Computed values

* wurtzite ZnO (P63mc), Re on Zn's site, in its lowest form at each charge: DD-r²SCAN (remark: not checked against measurements) algebraically smallest eigenvalue of Pij, the elastic dipole tensor, in the +3 charge state with EF at the valence-band edge (positive if the crystal expands) 12.0 eV, intermediate principal value of the elastic dipole tensor (positive = expansive) for charge state +3, Fermi level at the VBM 19.7 eV, largest principal elastic dipole component, q = +3, Fermi level referenced to and set at the VBM (positive sign for lattice dilation) 19.7 eV
* Si, pair made of substitutional Au and a H interstitial defect, most favourable atomic arrangement for each defect charge: HSE algebraically smallest eigenvalue of Pij, the elastic dipole tensor, in the +1 charge state with EF at the valence-band edge (positive if the crystal expands) -3.7 eV, intermediate principal value of the elastic dipole tensor (positive = expansive) for charge state +1, Fermi level at the VBM 4.1 eV, largest principal elastic dipole component, q = +1, Fermi level referenced to and set at the VBM (positive sign for lattice dilation) 11.9 eV
* theta-Al2O3 (C2/m), pair made of S at the O position and a vacant O site, at the global minimum of its migration energy profile: r²SCAN (remark: not checked against measurements) lowest principal value of the force dipole tensor at defect charge q = 0 (positive when it dilates the crystal) 6.4 eV, intermediate principal elastic dipole component, charge 0 (sign convention: positive = expansive) 7.0 eV, largest principal value of the elastic dipole tensor in charge state 0 (positive for lattice expansion) 20.6 eV
* monoclinic ZrO2 (P21/c), Nb on Zr's site next to a vacancy of Zr, in its lowest form at each charge: r²SCAN (remark: the supercell may bias an open shell's anisotropy; not checked against measurements) algebraically smallest eigenvalue of Pij, the elastic dipole tensor, in the -4 charge state with EF at the valence-band edge (positive if the crystal expands) 2.1 eV, intermediate principal value of the elastic dipole tensor (positive = expansive) for charge state -4, Fermi level at the VBM 5.3 eV, largest principal elastic dipole component, q = -4, Fermi level referenced to and set at the VBM (positive sign for lattice dilation) 19.9 eV
* beta-Ga2O3 (C2/m), pair made of Ca at the Ga position and a vacant O site, most favourable atomic arrangement for each defect charge: r²SCAN (remark: not checked against measurements) algebraically smallest eigenvalue of Pij, the elastic dipole tensor, in the +1 charge state with EF at the valence-band edge (positive if the crystal expands) 5.1 eV, intermediate principal value of the elastic dipole tensor (positive = expansive) for charge state +1, Fermi level at the VBM 10.4 eV, largest principal elastic dipole component, q = +1, Fermi level referenced to and set at the VBM (positive sign for lattice dilation) 14.0 eV
* alpha-quartz GeO2, pair made of Hf at the Ge position and P at the Ge position, most favourable atomic arrangement for each defect charge: r²SCAN (remark: not checked against measurements) algebraically smallest eigenvalue of Pij, the elastic dipole tensor, in the +1 charge state with EF at the valence-band edge (positive if the crystal expands) -1.9 eV, intermediate principal value of the elastic dipole tensor (positive = expansive) for charge state +1, Fermi level at the VBM 2.6 eV, largest principal elastic dipole component, q = +1, Fermi level referenced to and set at the VBM (positive sign for lattice dilation) 5.5 eV
* ferroelectric orthorhombic HfO2, pair made of Mg at the Hf position and Sc at the Hf position, most favourable atomic arrangement for each defect charge: DD-r²SCAN (remark: not checked against measurements) algebraically smallest eigenvalue of Pij, the elastic dipole tensor, in the -1 charge state with EF at the valence-band edge (positive if the crystal expands) -5.7 eV, intermediate principal value of the elastic dipole tensor (positive = expansive) for charge state -1, Fermi level at the VBM 6.1 eV, largest principal elastic dipole component, q = -1, Fermi level referenced to and set at the VBM (positive sign for lattice dilation) 10.5 eV
* α-CaF2, pair made of Na at the Ca position and a H interstitial defect, most favourable atomic arrangement for each defect charge: HSE (remark: the supercell may bias an open shell's anisotropy; not checked against measurements) algebraically smallest eigenvalue of Pij, the elastic dipole tensor, in the +1 charge state with EF at the valence-band edge (positive if the crystal expands) -1.4 eV, intermediate principal value of the elastic dipole tensor (positive = expansive) for charge state +1, Fermi level at the VBM 5.0 eV, largest principal elastic dipole component, q = +1, Fermi level referenced to and set at the VBM (positive sign for lattice dilation) 8.6 eV